Simulation summary

compound & case & theory & remark & result \\
\hline
indium gallium oxide (amorphous, 1 In per 5 Ga) & O atom (bonded to 3 Ga at 1.89 to 2.02 Å), quenched sample no. 8, free of defects & DFT (r2SCAN) & such values missed their lab check; a learned potential made the glass & ¹⁷O C_Q 4.89 MHz; EFG asymmetry parameter η 0.29 \\
gallium zinc oxide (amorphous, 2 Ga per 1 Zn) & O atom (bonded to 2 Ga and 1 Zn; 3.11 Å from the defect) at an O vacancy holding one H (charge -1; as H on metal; the missing O was bonded to 2 Ga and 1 Zn; nearest metals Zn at 1.8 Å, Ga at 1.8 Å, Ga at 2.4 Å, Ga at 3.0 Å and Ga at 3.2 Å) & HSE06 on r2SCAN geometries & such values missed their lab check; a learned potential made the glass; it may ionize in a larger cell; metals trap two of the electrons & ¹⁷O C_Q -4.60 MHz \\
amorphous indium gallium zinc oxide with an atomic ratio of In:Ga:Zn = 1:2:1 & O atom (bonded to 1 In, 1 Ga and 1 Zn; 3.75 Å from the defect) at interstitial H (charge +1; as a hydroxyl; nearest metals Zn at 2.3 Å, In at 2.4 Å, Ga at 2.6 Å, In at 2.6 Å and Ga at 2.8 Å) & HSE06 on r2SCAN geometries & such values missed their lab check; a learned potential made the glass & ¹⁷O C_Q 5.66 MHz \\
indium zinc oxide (amorphous, 5 In per 1 Zn) & O atom (bonded to 3 In; 3.63 Å from the defect) at an O vacancy holding two H (charge +2; as one H on metal and a hydroxyl; the missing O was bonded to 2 In and 1 Zn; nearest metals Zn at 1.9 Å, In at 2.3 Å, In at 2.5 Å, Zn at 2.7 Å and In at 3.4 Å) & DFT (r2SCAN) & such values missed their lab check; a learned potential made the glass & ¹⁷O C_Q 2.54 MHz; EFG asymmetry parameter η 0.32 \\
amorphous indium gallium zinc oxide with an atomic ratio of In:Ga:Zn = 1:4:1 & O atom (bonded to 2 Ga and 2 Zn; 3.03 Å from the defect) at an O vacancy (charge +2; the missing O was bonded to 2 Ga and 1 Zn; nearest metals Ga at 2.3 Å, Zn at 2.4 Å, Ga at 2.6 Å, Ga at 3.5 Å and Ga at 3.6 Å) & LAK on r2SCAN geometries & such values missed their lab check; a learned potential made the glass; the sign means little, as η is near 1 & ¹⁷O C_Q -2.29 MHz \\
amorphous Ga2O3 & O atom (bonded to 4 Ga; 3.04 Å from the defect) at interstitial H (charge +1; as a hydroxyl; nearest metals Ga at 2.4 Å, Ga at 2.5 Å, Ga at 2.5 Å, Ga at 2.6 Å and Ga at 3.0 Å) & HSE06 on r2SCAN geometries & such values missed their lab check; a learned potential made the glass & ¹⁷O C_Q -3.81 MHz \\
gallium zinc oxide (amorphous, 1 Ga per 5 Zn) & O atom (bonded to 3 Ga at 1.86 to 2.11 Å), quenched sample no. 6, free of defects & DFT (r2SCAN) & such values missed their lab check; a learned potential made the glass & ¹⁷O C_Q 3.91 MHz; EFG asymmetry parameter η 0.72 \\
amorphous indium gallium zinc oxide with an atomic ratio of In:Ga:Zn = 2:3:1 & O atom (bonded to 2 In and 1 Ga; 2.94 Å from the defect) at an O vacancy holding two H (charge 0; as two H on metals; the missing O was bonded to 2 In and 2 Ga; nearest metals Ga at 2.2 Å, In at 2.3 Å, In at 2.4 Å, Ga at 2.5 Å and In at 3.4 Å) & LAK on r2SCAN geometries & such values missed their lab check; a learned potential made the glass & ¹⁷O C_Q 5.12 MHz \\